First-principles data

hybrid DFT (HSE06) gives interstitial Si in cubic BAs (F-43m) (charge +2) (remark: from a small supercell, whose images affect the defect strongly) an isotropic on-site force constant of Si of 12.9 eV/Å².
DFT (r2SCAN) predicts that a substitutional Si impurity at the Zn site in zinc oxide ZnO (q = +2) has an on-site force constant of Si along the softest direction of 38.1 eV/Å², a middle eigenvalue of the on-site force-constant matrix of Si of 39.4 eV/Å² and an on-site IFC of Si (stiffest axis) of 39.4 eV/Å².
hybrid DFT (HSE06) gives Si on C's site in C (Fd-3m) (neutral) an isotropic on-site force constant of Si of 53.1 eV/Å².
DFT-PBEsol gives a substitutional Si impurity at the In site in indium arsenide InAs (q = +1) (remark: the host's gap nearly or wholly closes in this functional) an isotropic on-site force constant of Si of 10.1 eV/Å².
DFT (r2SCAN) predicts that a substitutional Si impurity at the P site in gallium phosphide GaP (q = -1) has an isotropic on-site force constant of Si of 14.4 eV/Å².
DFT-PBEsol gives a substitutional Si impurity at the Al site in corundum (Al2O3) (q = +1) an on-site force constant of Si along the softest direction of 25.8 eV/Å², a middle eigenvalue of the on-site force-constant matrix of Si of 28.2 eV/Å² and an on-site IFC of Si (stiffest axis) of 28.2 eV/Å².
DFT-PBEsol predicts that Si at a substitutional site in Ge (electrically neutral) (remark: the host's gap nearly or wholly closes in this functional) has an isotropic on-site force constant of Si of 11.5 eV/Å².
hybrid DFT (HSE06) predicts that a substitutional Si impurity at the N site in c-BN (net charge: +2, number of unpaired electrons: 3) (remark: its small supercell probably lowers the symmetry; from a small supercell, whose images affect the defect strongly) has an on-site force constant of Si along the softest direction of 27.7 eV/Å², a middle eigenvalue of the on-site force-constant matrix of Si of 27.8 eV/Å² and an on-site IFC of Si (stiffest axis) of 27.8 eV/Å².
DFT (r2SCAN) gives a substitutional Si impurity at the In site in indium phosphide InP (q = +1) an isotropic on-site force constant of Si of 12.1 eV/Å².
DFT-PBEsol gives Si on As's site in zinc-blende GaAs (F-43m) (charge -1) an isotropic on-site force constant of Si of 12.3 eV/Å².
hybrid DFT (HSE06) predicts that an interstitial Si atom in zinc-blende BP (F-43m, cubic) (electrically neutral) (remark: from a small supercell, whose images affect the defect strongly) has an on-site force constant of Si along the softest direction of 8.7 eV/Å², a middle eigenvalue of the on-site force-constant matrix of Si of 15.5 eV/Å² and an on-site IFC of Si (stiffest axis) of 32.9 eV/Å².